Computed values

interstitial gallium impurity in amorphous hydrogenated silicon-rich nitride (SiN:H, 13% H), in the +3 charge state, mean over the most stable site of each cell | r2SCAN meta-GGA (remark: the glass is a bond-switching model; charge or spin leaves the guest in some cells) | total spin magnetic moment 0.0 Bohr magnetons